Calculated properties

## aqueous Si–F bond breaking by H2O with H₃PO₄ as promoter in Si(SiH₃)₃–F (cluster model for Si following halogen-based etching), with 3 extra water molecules treated explicitly, 1 mol L⁻¹ etchant, direct pathway involving no adduct
r2SCAN-D4/SMD//B3LYP-D4 results
remark: this method missed its lab check; the change with temperature is unreliable
log10 of the reaction rate per bond in 1/s from the Eyring equation at 80 °C with 1 M etchant: 1.0
log10 of the reaction rate per bond in 1/s from the Eyring equation at 160 °C with 1 M etchant: 1.2

## cyclo[C(CHCH)CHCHCHCH]* on Rh(211)
rev-vdW-DF2 results
net Bader charge of the adsorbate: -0.38 e
adsorption-induced work function shift Δφ for a surface area of 1.07 nm² per adsorbate: -0.72 eV
maximum harmonic vibrational wavenumber of the adsorbate: 3112 1/cm